Formula	Space group	Method	Result
tetragonal Ca2Pt3Al4Ge	P-4m2	r2SCAN	absolute value of the nuclear quadrupole coupling constant of germanium 59.7 MHz; frequency of the uppermost Ge NQR line 9.95 MHz
tetragonal SO2F2	P41212	r²SCAN+rVV10	absolute value of the nuclear quadrupole coupling constant of oxygen 7.42 MHz; frequency of the uppermost O NQR line 2.21 MHz; zz component of the F electric-field-gradient tensor in its principal axis system 25.1 ×10²¹ V/m²; η of the EFG at F 0.09